Within MACE-MPA-0 (machine-learned potential), Pb4Se3S (Pm-3m) is found to have an elastic Debye temperature of 182.7 K. Within MACE-MPA-0 (machine-learned potential), Sn3MgO4 (P-1) is found to have an elastic Debye temperature of 206.3 K.